| compound | case | method | remark | result |
|---|---|---|---|---|
| InGaZnO4 (amorphous, low density, 5.24 g/cm³) | O atom (neighbours Ga at 1.83 Å (which has 4 O), Zn at 1.90 Å (3 O), In at 2.08 Å (6 O); 2.93 Å from the defect) at an O vacancy (charge 0; the missing O was bonded to 2 Ga and 2 Zn; nearest metals Ga at 1.5 Å, Ga at 1.6 Å, Zn at 2.5 Å, Zn at 3.3 Å and Zn at 3.6 Å), broadening = 1 eV, energy calibrated to expt. ZnO peak | LAK with a full core hole on r²SCAN geometries | not checked against measurements; a learned potential made the glass | σ_peak (O K-edge absorption, 1st of 2 peaks) 0.81 Mb; O K-edge XAS peak cross-section (peak 2 of 2) 0.98 Mb |
| amorphous indium gallium zinc oxide with an atomic ratio of In:Ga:Zn = 3:2:1 | O atom (neighbours Ga at 1.88 Å (which has 4 O), Ga at 2.02 Å (5 O), In at 2.28 Å (6 O), In at 2.49 Å (6 O)), quenched structure 3, no defects, broadening of 1 eV, energy axis shifted so the ZnO peak matches experiment | r²SCAN with half a core hole | not checked against measurements; a learned potential made the glass | σ_peak (O K-edge absorption, 1st of 4 peaks) 1.44 Mb; O K-edge XAS peak cross-section (peak 2 of 4) 1.04 Mb; photoabsorption cross-section σ at the 3rd of 4 O K-edge peaks 0.78 Mb; σ_peak (O K-edge, peak 4 of 4) 0.80 Mb |